Computed values

[r2SCAN+rVV10] K2BaPo2 (space group #164): computed band gap = 2.05 eV
[r2SCAN+rVV10] defect chalcopyrite mercury thiogallate (110) surface: semilocal ionization energy = 7.53 eV, χ (semilocal DFT) = 5.47 eV
[r2SCAN] CuTa3O8 (space group #15): net magnetic moment μ = 0.00 μB per atom
[HSE06] tungsten trioxide (space group #122): computed Eg (direct) = 4.61 eV [measured: WO3 (P21/c): smallest direct gap = 3.5 eV (direct optical gap, photoelectrochemical)]
[HSE06+D3] zinc phosphorus trisulfide (space group #12): ΔEf = -0.53 eV/atom
[r2SCAN+rVV10] Ge8Sb2Te11 (space group P-3m1): computed Eg (direct) = 0.25 eV
[r2SCAN] YHgP3O9 (space group #188): net magnetic moment μ = 0.00 μB per atom
[r2SCAN+rVV10] KLiTe (space group #129): ΔEf = -1.26 eV/atom
[r2SCAN] Cs2Al2Si3O10 (space group #43), neutral Al vacancy: M_tot(with vacancy) − M_tot(pristine) = 1 Bohr magnetons
[RPBE] TiPt5P (001) surface (space group #123): ΔE_H (RPBE) = -0.14 eV
[our DFT code (PBEsol)] configuration 430015 of the (+1 N, +1 Ti, +1 H, −1 Zr) defect with charge −2 in m-ZrO2: net change in energy since the start = -2.19 eV
[PBE] AcThN2 (space group #166): net magnetic moment μ = 0.00 μB per atom
[r2SCAN] Ti2IrGa8 (space group P4/mmm): average volume per atom = 15.9 Å³/atom
[r2SCAN+rVV10] CsThNi4Ge4 (001) surface (space group #123): surface formation energy = 0.48 J/m^2
[our DFT code (PBEsol)] Si: silicon with 2 P added and 1 Si removed, structure 374736: net change in energy since the start = 0.13 eV
[r2SCAN] B2 TiZn (space group Pm-3m): density ρ = 6.18 g cm⁻³, formation energy ΔEcp relative to the most competing phases = 33 meV atom⁻¹, cohesive energy of the solid = 3.31 eV/atom, density of states at the Fermi level = 0.23 per eV per atom
[VASP (RPBE)] Pt/Re(0001) at −2% strain, 285 °C: d-band centre (εd) = -2.68 eV, lowest swap energy with the first subsurface layer = 0.04 eV, adsorption energy (ΔE_ads) for CO = -0.873 eV, metal–CO stretching frequency for on-top CO = 428 cm⁻¹
[PBEsol] TaC-gated 1.8 nm HfO2 on 0.5 nm SiO2 IL (Sr ×1 in cap plane, N ×1 in O plane): W_sep = 6.48 J/m^2
[HSE06] RbBa3(N3)Te3 (space group #10): computed Eg (direct) = 2.49 eV
[r2SCAN] BaSr2S3 (space group #139): average volume per atom = 29.6 Å³/atom
[r2SCAN] Ti4Rh2Ga16H (space group I4mm), no spin: density ρ = 7.18 g cm⁻³, cohesive energy of the solid = 3.71 eV/atom, density of states at the Fermi level = 0.353 per eV per atom
[r2SCAN] LuTaOs2 (space group #225): net magnetic moment μ = 0.00 μB per atom
[G0W0 from r2SCAN] NeArAs4O6 (space group #8): computed Eg (G0W0) = 6.59 eV
[r2SCAN+rVV10] AcIr3B (space group #221): ΔEf = -0.36 eV/atom